* AlB₃N₂P₂ (P2₁/m): r2SCAN+D3(BJ) average bond length from Al to its 3 closest atoms 1.857 Å
* Al2B3N2P3 (Cm): DFT (LDA) average bond length from Al to its 3 closest atoms 2.154 Å